Simulation summary

Compound & Space group & System & Functional & Remark & Result \\
\hline
α-quartz GeO$_{2}$ & - & (Al$_{Ge}$–N$_{O}$) defect complex, charge 0, spin 1, about C1 symmetry, nucleus: O with 2 Ge at 1.74 Å, 3.05 Å from the atom with the most spin & PBEsol on HSE06 geometries & - & isotropic ¹⁷O hyperfine coupling a -3.50 MHz; axial ¹⁷O hyperfine coupling b (A∥ = a + 2b) -1.37 MHz; quadrupole coupling eQVzz/h of ¹⁷O -7.30 MHz; net spin on the atom (in its Voronoi cell) 0.016 electrons \\
SiF$_{3}$ adsorbed on Ru/Si-terminated CsCl-type RuSi(110) precovered with 14.4 Si per nm² & - & supercell area of 0.97 nm² & rev-vdW-DF2 & - & net Bader charge on the adsorbate -0.36 e; work function change on adsorption 0.81 eV; highest harmonic wavenumber of the adsorbate 892 cm-1 \\
β-Si3N4 & P63/m & Mg on Si's site next to P on Si's site, charge +1, spin 1, about C1 symmetry, nucleus: Si with 4 N at 1.72 to 1.74 Å, 1.74 Å from the atom with the most spin & HSE06 & the isotropic part lacks core polarization & principal ²⁹Si hyperfine value (smallest in size) 14.7 MHz; principal ²⁹Si hyperfine value (middle in size) 15.2 MHz; principal ²⁹Si hyperfine value (largest in size) 15.4 MHz \\
am-In$_{2}$O$_{3}$ & - & O atom (bonded to 4 In at 2.11 to 2.18 Å), melt-quench model no. 5, without defects & r²SCAN with semicore states & such values missed their lab check; a learned potential made the glass & quadrupole coupling C_Q of ¹⁷O -1.12 MHz \\
otherwise passivated Si(001)-(2×1):H surface & - & reaction C3H7* → H* + C3H6(g) (β-hydride elimination; the group's β H atom goes to the Si atom that bore the alkyl) at the two atoms of one dimer (Si-C3H7 and Si-H), cell area 2.36 nm² & r²SCAN+rVV10 & its k-points omit Γ, so the gap may be too wide & calculated gap of the thin slab with its surface states (before the step) 1.97 eV; calculated gap of the thin slab with its surface states (at the transition state) 1.15 eV; calculated gap of the thin slab with its surface states (after the step, with any gaseous product gone) 1.98 eV \\
electron-induced dipolar dissociation of gaseous Mn(CF3)(CO)4 into Mn(CO)4⁺ and CF3⁻ & - & - & r²SCAN-D4//ωB97X-D3(BJ) & not checked against measurements; a ground state's spin is unsure & thermochemical threshold energy at 0 K 9.00 eV \\
InGaZnO4 (R3m) with Si on 4% of the Zn sites (4.9×10²⁰ cm⁻³) & - & crystal with Ga and Zn in separate layers, periodic array of neutral dopants, at the undoped r2SCAN lattice, site symmetry m, no spin-orbit coupling & r2SCAN & not checked against measurements & calculated band gap of the undoped host 1.749 eV \\
amorphous ternary oxide containing indium and zinc in a mole ratio of 2 to 1 & - & Zn atom (bonded to 4 O at 1.91 to 2.14 Å), melt-quench model no. 8, without defects & r²SCAN with semicore states & such values missed their lab check; a learned potential made the glass & quadrupole coupling C_Q of ⁶⁷Zn 23.8 MHz \\
α-Ga$_{2}$O$_{3}$ (R-3c) doped with F on 2.08% of the O sites (1.3×10²¹ cm⁻³) & - & neutral dopants in a periodic supercell, undoped r2SCAN lattice parameters, without SOC & r2SCAN & not checked against measurements & shift of the valence band edge on doping (aligned at the host's cores) -0.042 eV; spectral weight kept by the valence band edge 95 %; share of the valence band edge on F 0.1 %; shift of the conduction band edge on doping (aligned at the host's cores) -0.104 eV; spectral weight kept by the conduction band edge 99 %; share of the conduction band edge on F 0.5 % \\
clean (10$\bar{1}$0)-oriented GaN surface & - & surface Ga atom (bonded to 3 N, and to N of the adsorbate; level with the adsorbate-free surface's top heavy atom; Ga-N 1.86 to 1.96 Å, Ga-adsorbate N 2.01 Å) beside intact adsorbed Sn(NMe2)4, surface coverage 1.01 nm⁻² & HSE06 ΔSCF on r²SCAN+rVV10 geometries & its lab check passed, but had no case like this & core-level Ga 2p3/2 binding-energy shift (relative to the substrate's own line) 0.02 eV \\
Ga vacancy near the interface between HfO$_{2}$ and GaN(0001) & - & 0.9 Å into the GaN from interface 1, the Ga face, (0001), of GaN against HfO2, at a site bonded to 3 N + 1 O, Fermi level at the VBM of GaN, against α-Ga & HISS & one site in one model; includes a wider rearrangement of the stack; a hybrid's energy for a metal is a doubtful reference; not checked against measurements & formation energy (charge 0) 7.25 eV \\
HfZrO4 & Pc & N on O's site next to Ta on Hf's site, polar orthorhombic phase, Hf and Zr in alternate (001) planes, charge +2, at a 3-fold site of O, C1 symmetry, local vibrational mode: the only one & r2SCAN & may lie within the host's longitudinal optical band & share of the mode's kinetic energy (on the defect's N) 0.45; share of the mode's kinetic energy (on an O 1.54 Å from the defect's N) 0.32 \\